[DD-PBE0 on HSE06 geometries] hexagonal gallium mononitride, substitutional Al on the Ga site neighboring substitutional F on the N site, charge +1, spin 1/2, about Cs symmetry, nucleus: Ga with 4 N at 1.94 to 1.95 Å, 3.13 Å from the atom with the most spin, mean of 2 alike (remark: this charge is never the stable one; the sign means little, as η is near 1): ⁶⁹Ga quadrupole coupling constant = -3.61 MHz
[r2SCAN] amorphous In-Ga-Zn oxide (In:Ga:Zn = 1:3:6), Zn atom (bonded to 4 O at 1.92 to 2.00 Å) (the higher in coupling of 2 such), defect-free, quenched sample 6 (remark: such values missed their lab check; a learned potential made the glass): C_Q (e²qQ/h) of ⁶⁷Zn = -13.5 MHz, EFG tensor asymmetry = 0.05
[RPBE//r²SCAN+rVV10] otherwise hydrogen-covered InN(0001) surface, reaction Ga(CH3)3(g) + NH2* → NH(Ga(CH3)2)* + CH4(g) (exchange with a surface group; the two bonds swap partners) at a surface In atom, H-covered to 0.75 monolayer, next to an H-covered In, 1.30 nm² periodic surface cell (remark: not checked against measurements; other bonds change too; the surface rearranged as it relaxed): ΔE_rxn from the separated reactants to the separated products = -0.07 eV, reaction energy ΔE, separated reactants → adsorbed products (before desorption) = -0.02 eV, desorption energy of the gaseous product = -0.06 eV
[LAK on r²SCAN geometries] amorphous Ga-Zn oxide (Ga:Zn = 2:1), O atom (bonded to 2 Ga and 1 Zn; 2.75 Å from the defect) at an O vacancy (charge 0; the missing O was bonded to 2 Ga and 1 Zn; nearest metals Ga at 1.5 Å, Ga at 1.6 Å, Zn at 1.6 Å, Zn at 3.7 Å and Ga at 3.8 Å) (remark: such values missed their lab check; a learned potential made the glass): ¹⁷O quadrupole coupling C_Q (eQV_zz/h) = 4.92 MHz
[r²SCAN ΔSCF on r²SCAN+rVV10 geometries] bare GaAs(110), F atom (bonded to Ga of the surface) of reacted ClF3 (split into Cl (on As), F (on As) and 2 × F (on Ga)), coverage 0.74 per nm² (remark: its lab check passed, but had no case like this; other products may be lower): F 1s binding energy (referenced to the vacuum level of the adsorbate-free surface, calibrated to one measured line) = 688.75 eV
[r²SCAN+rVV10] p(2×2)-O/Pt(111) (0.25 ML, fcc hollow), surface Pt atom (bonded to O and 9 Pt, and to Ru of the adsorbate; 1.1 Å below the adsorbate-free surface's top heavy atom) beside the adsorbed product of the step Ru(dmbd)(CO)3 → C9H9O3Ru* + H* (Ru(dmbd)(CO)3 dissociates at a C-H bond of one of the diene's methyls; dmbd = 2,3-dimethylbutadiene), surface coverage 0.94 nm⁻² (remark: the program warned about the relaxation's electronic state; the product may have lower forms): Pt–O bond length = 2.03 Å, minimum Pt–Pt bond length = 2.69 Å, maximum bond distance r_max(Pt–Pt) = 3.01 Å, platinum–ruthenium bond distance to the adsorbate = 2.86 Å
[r²SCAN+rVV10] one F atom on free-standing graphene with a single C vacancy whose 3 rim atoms are replaced by N, TS geometry for crossing the membrane: net spin magnetisation = 0.00 Bohr magnetons
[r2SCAN] amorphous In-Ga-Zn-O (In:Ga:Zn = 3:2:1), O atom (bonded to 3 Ga; 3.56 Å from the defect) at an O vacancy (charge 0; the missing O was bonded to 3 In; nearest metals In at 1.7 Å, In at 2.0 Å, In at 2.3 Å, Ga at 3.0 Å and Ga at 3.5 Å) (remark: such values missed their lab check; a learned potential made the glass): ¹⁷O quadrupole coupling C_Q (eQV_zz/h) = 5.49 MHz, EFG tensor asymmetry = 0.39
[HSE06] interstitial hydrogen near the interface between HfO2 and Ge(001), 3.8 Å into the amorphous HfO2 from interface 1, the upper (001) face of Ge against HfO2, bonded to 1 O at charge +1, bonded to 3 Hf at charge -1 (remark: one site in one model; a metastable level; includes a wider rearrangement of the stack; its rebonding leaves an atom further out short of a bond; this method missed its lab check; includes rebonding): vertical CTL (0 → -1) referenced to the Ge VBM = 0.38 eV, E_rel (q: 0 → -1, after the vertical transition) = 0.29 eV, mass-weighted displacement ΔQ between charge states 0 and -1 = 4.1 amu^½ Å
[LAK on r²SCAN geometries] amorphous In-Ga-Zn-O (In:Ga:Zn = 1:4:1), O atom (bonded to 1 In, 1 Ga and 1 Zn; 3.19 Å from the defect) at an O vacancy holding two H (charge +2; as one H on metal and a hydroxyl; the missing O was bonded to 1 In, 1 Ga and 2 Zn; nearest metals Zn at 1.9 Å, Zn at 2.0 Å, Ga at 2.2 Å, In at 2.4 Å and Ga at 3.5 Å) (remark: such values missed their lab check; a learned potential made the glass; the structure isn't a minimum in HSE06): ¹⁷O quadrupole coupling C_Q (eQV_zz/h) = 5.45 MHz
[HSE06] rutile (titanium(IV) oxide), substitutional Co on the Ti site, overall spin moment 4 μB when the defect charge is -1, 3 μB when it is -2 (remark: the spin is unsure; depends on the cell's size; such values missed their lab check): PL band width W(0 K) for electron capture by the -1 state = 0.48 eV
[DD-PBE0 on HSE06 geometries] hexagonal lanthanum sesquioxide (P-3m1), substitutional Hf on the La site neighboring an O interstitial, charge 0, spin 1/2, about Cs symmetry, nucleus: La with 7 O at 2.28 to 2.78 Å, 5.49 Å from the atom with the most spin (remark: this charge is never the stable one): Voronoi spin population of the atom = 0.001 electrons